{"compound": "tetragonal vanadium niobium oxide (VNbO4)", "space_group": "I-4m2, No. 119", "method": "PBE", "average DOS within approximately ±0.2 eV of the Fermi level [states/eV per atom]": 0.551, "spin polarization near the Fermi level [%]": 89.75, "maximum site-projected spin moment [μB]": 1.667}
{"compound": "rhombohedral tungsten titanium carbide (WTi4C5)", "space_group": "R-3m, No. 166", "system": "+1.2% uniaxial strain along [0001]", "method": "PBE", "average DOS within approximately ±0.2 eV of the Fermi level [states/eV per atom]": 0.234, "strain energy E_s [meV per atom]": 1.974, "uniaxial stress σ (positive in tension) [GPa]": 5.327}
{"compound": "orthorhombic yttrium germanide (YGe3)", "space_group": "Cmcm, No. 63", "system": "-2% biaxial strain in the (001) plane", "method": "PBEsol", "average DOS within approximately ±0.2 eV of the Fermi level [states/eV per atom]": 0.310, "strain energy E_s [meV per atom]": 7.335, "direction-averaged in-plane stress σ_ip (positive for tension) [GPa]": -3.061}
{"compound": "cubic Cs2PbClF6", "space_group": "Fm-3m, No. 225", "method": "PBEsol", "average DOS within approximately ±0.2 eV of the Fermi level [states/eV per atom]": 0.883}
{"compound": "NiAl2", "space_group": "C2/m", "system": "-0.75% biaxial strain in the (001) plane", "method": "PBE", "average DOS within approximately ±0.2 eV of the Fermi level [states/eV per atom]": 0.338}
{"compound": "VPtNi2Si4", "space_group": "Pm", "method": "revTPSS", "average DOS within approximately ±0.2 eV of the Fermi level [states/eV per atom]": 0.482, "spin polarization near the Fermi level [%]": -0.19, "maximum site-projected spin moment [μB]": 0.792}
{"compound": "orthorhombic Ti-Ta-Nb-Co compound TiTaNb2Co4", "space_group": "Amm2, No. 38", "system": "+0.8% uniaxial strain along [001]", "method": "PBE", "average DOS within approximately ±0.2 eV of the Fermi level [states/eV per atom]": 0.920}
{"compound": "cubic cobalt nickel silicide (CoNiSi)", "space_group": "F-43m, No. 216", "method": "LDA", "average DOS within approximately ±0.2 eV of the Fermi level [states/eV per atom]": 1.551, "Fermi velocity averaged over the Fermi surface [10⁵ m/s]": 2.036, "spin polarization near the Fermi level [%]": -57.71, "maximum site-projected spin moment [μB]": 0.896}
{"compound": "orthorhombic NiSi", "space_group": "Pnma, No. 62", "system": "-0.5% uniaxial strain along [010]", "method": "AM05", "average DOS within approximately ±0.2 eV of the Fermi level [states/eV per atom]": 0.241, "strain energy E_s [meV per atom]": 0.035, "uniaxial stress σ (positive in tension) [GPa]": -0.357}
{"compound": "hexagonal tantalum tungsten sulfide (TaWS4)", "space_group": "P-6m2, No. 187", "system": "+1.5% biaxial strain in the (0001) plane", "method": "r2SCAN+D3(BJ)", "average DOS within approximately ±0.2 eV of the Fermi level [states/eV per atom]": 0.400, "strain energy E_s [meV per atom]": 7.464, "direction-averaged in-plane stress σ_ip (positive for tension) [GPa]": 4.184}
{"compound": "orthorhombic yttrium hafnium carbide (YHfC4)", "space_group": "Pmmm, No. 47", "system": "+1% biaxial strain in the (001) plane", "method": "PBEsol", "average DOS within approximately ±0.2 eV of the Fermi level [states/eV per atom]": 0.207, "strain energy E_s [meV per atom]": 3.814, "direction-averaged in-plane stress σ_ip (positive for tension) [GPa]": 6.085}
{"compound": "GeZnSSe", "space_group": "Pmm2", "method": "WC", "average DOS within approximately ±0.2 eV of the Fermi level [states/eV per atom]": 0.090}
{"compound": "monoclinic RuNi3Ge3Si", "space_group": "Pm, No. 6", "system": "+1.2% biaxial strain in the (001) plane", "method": "PBEsol", "average DOS within approximately ±0.2 eV of the Fermi level [states/eV per atom]": 0.298, "strain energy E_s [meV per atom]": 3.094, "direction-averaged in-plane stress σ_ip (positive for tension) [GPa]": 3.220}
{"compound": "orthorhombic Pt-Ag compound Pt3Ag", "space_group": "Cmmm, No. 65", "system": "-0.5% uniaxial strain along [001]", "method": "PBEsol", "average DOS within approximately ±0.2 eV of the Fermi level [states/eV per atom]": 0.876, "strain energy E_s [meV per atom]": 0.350, "uniaxial stress σ (positive in tension) [GPa]": -1.495}
{"compound": "tetragonal silver sodium oxide (AgNaO)", "space_group": "P4/mmm, No. 123", "system": "at 2.5 GPa", "method": "PBE", "remark": "doubtful", "average DOS within approximately ±0.2 eV of the Fermi level [states/eV per atom]": 0.085}
{"compound": "MoPt2", "space_group": "Immm", "method": "PBEsol", "average DOS within approximately ±0.2 eV of the Fermi level [states/eV per atom]": 0.598, "Fermi velocity averaged over the Fermi surface [10⁵ m/s]": 5.390}